{"formula": "C4 Nb1 Ta2 V1", "sg": "R-3m", "xc": "HSE12", "mean density of states in a window of roughly ±0.2 eV centred on EF [states/eV per atom]": 0.289}
{"formula": "RhSnTe", "sg": "P21/c", "case": "(100) surface, 11.8 Å film", "xc": "r2SCAN+rVV10", "E_vac − E_VBM [eV]": 4.98}
{"formula": "Ba2 Pd1 Se1", "sg": "R-3m", "case": "(11-20) surface, 9.1 Å slab", "xc": "DFT (PBEsol)", "surface energy γ [J m⁻²]": 0.59}
{"formula": "Pd1 Ti3", "sg": "Pm-3n", "case": "vanadium-for-Ti substitution, 1/24 substitution", "xc": "DFT (PBEsol)", "mean density of states in a window of roughly ±0.4 eV centred on EF [states/eV per atom]": 1.274}
{"formula": "Au5 Cu3 In1", "sg": "Imm2", "xc": "hybrid DFT (HSE06)", "theoretical energy gap [eV]": 0.00}
{"formula": "BaCu4As2", "sg": "R-3m", "case": "Sn substituting for As, 1 in 8", "xc": "DFT (PBEsol)", "mean density of states in a window of roughly ±0.4 eV centred on EF [states/eV per atom]": 0.315}
{"formula": "TaTcIrAl", "sg": "F-43m", "xc": "AM05", "mean density of states in a window of roughly ±0.4 eV centred on EF [states/eV per atom]": 0.087}
{"formula": "B4 Ir3 Rh3 Sc2", "sg": "P2/m", "xc": "DFT (r2SCAN)", "lattice constant a [Å]": 5.360, "cell length b [Å]": 3.046, "unit cell dimension c [Å]": 9.342}
{"formula": "C2 O1 Ti6", "sg": "P42/mnm", "case": "(001) surface, 18.3 Å slab", "xc": "r2SCAN+D3(BJ)-ATM", "mean density of states in a window of roughly ±0.2 eV centred on EF [states/eV per atom]": 0.654}
{"formula": "Au1 Ga5 Te8", "sg": "P-42m", "xc": "DFT (r2SCAN)", "theoretical widest band gap in the vicinity of the Fermi level [eV]": 0.509, "theoretical E_LUMO − E_HOMO [eV]": 0.509}
{"formula": "Au1 In6 Sr2", "sg": "P-3m1", "case": "Ag(In), 1/36 substitution", "xc": "DFT (PBEsol)", "remark": "doubtful: the k-mesh, or the interpolation on it, may be too coarse", "substitutional energy [eV]": 0.32}
{"formula": "Cu4 Ni1 Pd1", "sg": "P4/mmm", "xc": "DFT (PBEsol)", "formation energy per atom [eV/atom]": -0.02}
{"formula": "Au4 Ti1", "sg": "C2/m", "case": "Pb(Au), 1/24 substitution", "xc": "DFT (r2SCAN)", "lattice constant a [Å]": 9.215, "cell length b [Å]": 4.090, "unit cell dimension c [Å]": 6.501, "mean distance between the dopant and its 12 nearest neighbours [Å]": 2.976, "change in cell volume per atom [%]": 2.075}
{"formula": "EuFeO3", "sg": "Pnma", "case": "(100) surface, 5.3 Å film", "xc": "hybrid DFT (HSE06)", "remark": "not the ground state; doubtful", "electron affinity χ [eV]": 4.59}
{"formula": "PdNb2Se2S4", "sg": "C2/m", "xc": "rVV10", "V/N [Å^3/atom]": 20.9}
{"formula": "Br1 Ca5 Cl9 H5", "sg": "P1", "case": "dopants on mutually distant sites", "xc": "DFT (PBEsol)", "lattice constant a [Å]": 10.78, "cell length b [Å]": 10.88, "unit cell dimension c [Å]": 11.03, "minimum Br–Br separation [Å]": 6.880}
{"formula": "Co1 Ni2 Pd1", "sg": "Cm", "case": "Co(Pd)^{0}, 36-atom cell, μi = μi(pure element)", "xc": "DFT (PBEsol)", "formation energy [eV]": -0.03}
{"formula": "Br2 F1 K1 Sn1", "sg": "P21/m", "case": "nanosheet, 1L nanosheet", "xc": "rVV10", "theoretical energy gap [eV]": 3.03}
{"formula": "In1 N4 Sc1 Y2", "sg": "Pmm2", "case": "As(N) (next to 3 In, 2 Sc and 1 Y), 1/16 substitution", "xc": "PET-MAD-S 1.6 (machine-learned potential)", "substitutional energy [eV]": 2.52}
{"formula": "Ta3W2Fe", "sg": "P4/mmm", "xc": "r2SCAN+rVV10", "mean density of states in a window of roughly ±0.4 eV centred on EF [states/eV per atom]": 0.645, "degree of spin polarisation around EF [%]": 19.78, "largest single-site spin moment (m_max) [Bohr magnetons]": 1.664}
{"formula": "Al3 Ga1 O12 Y4", "sg": "P-1", "xc": "DFT (PBEsol)", "V/N [Å^3/atom]": 10.3}
{"formula": "As1 Rh2 Sb1", "sg": "P21/c", "xc": "EV93", "mean density of states in a window of roughly ±0.4 eV centred on EF [states/eV per atom]": 0.471}
{"formula": "K2 S1 Sb2 Te3", "sg": "P1", "xc": "mBEEF", "remark": "doubtful", "hole effective mass (harmonic mean over directions) [m_e]": 1.802}
{"formula": "Pt3 Rh1 V2", "sg": "Pmm2", "xc": "WC", "mean density of states in a window of roughly ±0.2 eV centred on EF [states/eV per atom]": 0.800}
{"formula": "Ir1 Ni4 Sc5", "sg": "P4/mmm", "xc": "DFT (PBEsol)", "mean density of states in a window of roughly ±0.2 eV centred on EF [states/eV per atom]": 0.608, "G_VRH [GPa]": 51.95, "isotropic Young's modulus in the Voigt–Reuss–Hill (VRH) scheme [GPa]": 137.5, "elastic stiffness coefficient c11 [GPa]": 192.8, "elastic stiffness coefficient c12 [GPa]": 96.25, "elastic stiffness coefficient c13 [GPa]": 102.3}
{"formula": "Al2 Co1 Fe1", "sg": "Fm-3m", "case": "(110) surface, 4.0 Å slab", "xc": "SevenNet-0 (machine-learned potential)", "surface energy γ [J m⁻²]": 2.07}
{"formula": "Ga2 La1 Ru2", "sg": "I4/mmm", "case": "Pt(Ru), 1/10 substitution", "xc": "BEEF-vdW", "remark": "doubtful: it includes the strain energy of another functional's geometry", "substitutional energy [eV]": -1.66}
{"formula": "Li2 Mg1 S4 Zr1", "sg": "P2/m", "xc": "PET-MAD-S 1.6 (machine-learned potential)", "bulk elastic modulus [GPa]": 55}
{"formula": "Al1 Cl6 Fr2 K1", "sg": "Fm-3m", "case": "Sr(K), 1/4 substitution", "xc": "PET-MAD-S 1.6 (machine-learned potential)", "substitutional energy [eV]": 0.13}
{"formula": "S1 Se1 W1", "sg": "Pmma", "case": "nanosheet, 4L", "xc": "DFT (PBEsol)", "electron affinity χ [eV]": 3.98}
{"formula": "Ba2SrPbSe4", "sg": "P2/m", "case": "neutral Sr-on-Ba antisite (site 1 of 2), 32-atom cell", "xc": "evGW0@r2SCAN", "theoretical widest band gap in the vicinity of the Fermi level [eV]": 3.447, "theoretical E_LUMO − E_HOMO [eV]": 3.447}
{"formula": "NbCrP", "sg": "P31m", "case": "Cl substituting for P (next to 6 Cr and 3 Nb), 1 in 9", "xc": "HSEsol", "total spin moment per cell [Bohr magnetons]": 15.66, "largest single-site spin moment (m_max) [Bohr magnetons]": 2.518}